{"compound": "Rh5Pt2", "space_group": "I4/mmm", "system": "neutral Rh vacancy (site 3 of 3), 35-atom cell", "method": "SOGGA", "mean density of states in a window of roughly ±0.4 eV centred on E_F [states/eV per atom]": 1.460}
{"compound": "CeCrS3", "space_group": "Pnma", "method": "rVV10", "mean density of states in a window of roughly ±0.4 eV centred on E_F [states/eV per atom]": 1.163, "DOS spin polarization near E_F [%]": 60.72, "largest atomic spin magnetic moment [μB]": 2.474}